{"compound": "wurtzite AlN", "space_group": "P63mc", "system": "In on Al's site, neutral, averaged over directions", "method": "r2SCAN + T-matrix and Boltzmann transport", "remark": "this method missed its lab check", "defect density required to reduce the lattice thermal conductivity by 10% at 300 K [per cm³]": 2.5e+18, "defect density required to reduce the lattice thermal conductivity by 50% at 300 K [per cm³]": 5.7e+19}
{"compound": "Hf5Rh2In4", "space_group": "Pbam", "system": "r2SCAN cell and atomic positions, with b > a > c", "method": "LAK", "ballistic conductance per unit area across the (001) plane [×10¹⁵ S/m²]": 0.359, "ballistic conductance per unit area across the (100) plane [×10¹⁵ S/m²]": 0.125, "ballistic conductance per unit area across the (010) plane [×10¹⁵ S/m²]": 0.0762, "ballistic conductance per unit area across the (110) plane [×10¹⁵ S/m²]": 0.119, "ballistic conductance per unit area across the (101) plane [×10¹⁵ S/m²]": 0.336, "ballistic conductance per unit area across the (011) plane [×10¹⁵ S/m²]": 0.353}
{"compound": "reaction 5 PtSi(s) + Pt(acac)2(g) → 3 Pt2Si(s) + 2 SiO2(s) + 13/2 C(s) + 7/2 CH4(g)", "system": "acac: acetylacetonate", "method": "rev-vdW-DF2", "remark": "this method missed its lab check, putting depositions too far uphill", "reaction energy (electronic) [eV]": -13.15, "Gibbs free energy of reaction at 200 °C and 1 bar partial pressure of each gas [eV]": -14.18, "Gibbs free energy of reaction at 300 °C and 1 bar partial pressure of each gas [eV]": -14.36, "Gibbs free energy of reaction at 400 °C and 1 bar partial pressure of each gas [eV]": -14.52}
{"compound": "ruthenium aluminide (RuAl)", "space_group": "Pm-3m", "system": "Ge_{Al} center", "method": "DFT (PBEsol)", "remark": "not checked against measurements", "formation energy relative to the most stable Ge site in the extreme Ru-rich limit, where a native defect has zero formation energy [eV]": 0.00, "formation energy relative to the most stable Ge site in the extreme Al-rich limit, where a native defect has zero formation energy [eV]": 0.00, "formation energy relative to the most stable Ge site, at the midpoint of the chemical potential range [eV]": 0.00}